rev-vdW-DF2 predicts that the reaction SiClN(C(CH3)(NCH3))(CH3)* → SiN(C(CH3)(NCH3))(CH3)* + Cl* on Ru/Si-terminated CsCl-type RuSi(110) (remark: the surface itself rearranges) has a Si-Cl bond length in the transition state (breaking bond) of 2.90 angstrom, a magnitude of the imaginary frequency at the transition state in the rigid-slab approximation of 123 cm^-1, a net Bader charge on the adsorbate in the activated complex of -0.19 e and a ΔZPE‡ (forward) of -0.02 eV.
RPBE gives interstitial O at the asymmetric 64° grain boundary (8 -9 1 12)/(3 2 -5 -18) in hcp Ru (site ranked 30 of 159 from the most stable by a learned potential, 0.8 solute atoms per nm²) (remark: not checked against measurements) a ΔE_seg (reference: solute at its most stable site in bulk Ru, negative = favourable) of -1.71 eV.
r²SCAN + dilute-defect thermodynamics predicts that a vacant silicon site in Mo₅Si₃ (I4/mcm) (the 8h Si site) (remark: not checked against measurements) has a low-T effective defect formation energy, E_f^eff, for the on-stoichiometry crystal of 2.15 eV.
r²SCAN on PBEsol geometries gives Mg solute substituting for Rh at the 60° dislocation with Burgers vector 1/2⟨110⟩ in Rh (Fm3̄m) (Burgers vector 1/2⟨110⟩, line along ⟨110⟩, glide plane (111), one defect per 8.0 Å of line) (remark: this method missed its lab check in other metals) a defect–dislocation interaction energy, with attraction counted as positive of 0.48 eV.
PBEsol at r²SCAN's lattice predicts that the nitrogen-silicon pair (N_O–Si_Ga) in ZnGaInO₄ (P2/m) (Ga and Zn ordered in rows, charge 0, C1 symmetry) has an average distance between the defect Si atom and 3 neighboring O atoms of 1.689 angstrom and a nitrogen–silicon bond distance in the defect center of 1.714 angstrom.
HSE06 gives a nitrogen substitutional on oxygen in ferroelectric orthorhombic HfO₂ (charge 0, spin 1/2, on the O site with 3 Hf at a mean 2.10 Å, about C1 symmetry, nucleus: O with 4 Hf at 2.13 to 2.24 Å, 2.78 Å from the atom with the most spin) (remark: the electron may be partly the host's own) a ¹⁷O A-tensor eigenvalue of smallest magnitude of -6.51 MHz, a ¹⁷O principal hyperfine coupling constant (middle by magnitude) of -6.57 MHz, a principal component of A(¹⁷O) with the largest absolute value of -19.1 MHz and a core spin-polarisation contribution to A_iso(¹⁷O) of 3.13 MHz.
ωB97M-V//ωB97X-D3(BJ) gives the CF₃⁺ + SH + 2e⁻ channel in electron ionization of gas-phase CF₃SH (parent molecule: trifluoromethanethiol) (remark: not checked against measurements) a thermochemical threshold at 0 K of 12.26 eV.
r²SCAN on PBEsol geometries gives silicon atoms randomly occupying niobium lattice sites in NbSi₂ (P6₂22) (12.2 per 100 lattice sites, or 37% of the Nb sites) (remark: the lattice partly rebuilt itself on relaxing) an approximate percentage of the projected density of states at E_F on Nb atoms of 61 % and an approximate percentage of the projected density of states at E_F on Si atoms of 39 %.
rev-vdW-DF2 gives the reaction Cu(dmap)2* → Cu(CH3N(CH3)CH2C(CH3)O)(dmap)* + H* on Al-terminated θ-CuAl2(001) precovered with 21.9 Cu per nm² (1.83 nm² cell, dmap: 1-dimethylamino-2-propoxide) (remark: this method missed its lab check on clean surfaces' barriers; the layer has a lower arrangement that the search missed; the barrier may be far too high, as the path may not begin at the reactant's lowest pose; the surface itself rearranges; the layer rearranges into a lower form than its reference; the layer is metastable; it binds differently on the clean surface) a ΔΔE_TS (covered − clean, each vs. gas phase) of 0.49 eV.
LAK on r²SCAN geometries predicts that an O atom (bonded to 3 Ga; 2.59 Å from the defect) at an O vacancy (charge 0; the missing O was bonded to 3 Ga; nearest metals Ga at 1.5 Å, Ga at 1.6 Å, Ga at 2.3 Å, In at 3.1 Å and Ga at 3.4 Å) in amorphous ternary oxide containing indium and gallium in a mole ratio of 1 to 5 (remark: such values missed their lab check; a learned potential made the glass) has a ¹⁷O quadrupole coupling constant (C_Q) of 6.27 MHz.
scalar-relativistic LDA predicts that the isolated neutral Ti–Pt diatomic system (lowest electronic state found, head-on collision, by centre-of-mass energy) (remark: not checked against measurements) has a minimum interatomic separation R_min in a collision at 300 eV of 0.851 angstrom, a minimum interatomic separation R_min in a collision at 1000 eV of 0.635 angstrom and a minimum interatomic separation R_min in a collision at 3000 eV of 0.4538 angstrom.
r²SCAN-D4//ωB97X-D3(BJ) gives the gas-phase dissociation GeH2(PMe3) → GeH(PMe3) + H (remark: not checked against measurements) a ΔE_diss(0 K) of 2.86 eV.